[PBEsol] OH-terminated α-cristobalite SiO2(101) with 4.9 single Si-OH groups per nm², band of the antisymmetric deformation of CH3 bonded to Si (6 modes per cell) at the reacting site before the step O-SiMe3* + BCl3 → O-BCl2* + SiMe3Cl (earlier: SiMe3(NMe2) binds at O-H and loses NMe2 as HNMe2), 1.6 nm² surface cell (remark: such values missed their lab check in r2SCAN+rVV10): intensity-weighted mean harmonic frequency = 1389 cm^-1